{"compound": "Na6OBr4", "space_group": "R-3c", "method": "r2SCAN", "mean Bader atomic volume of sodium [Å^3]": 9.7, "mean Bader atomic volume of oxygen [Å^3]": 20.1, "mean Bader atomic volume of bromine [Å^3]": 45.5}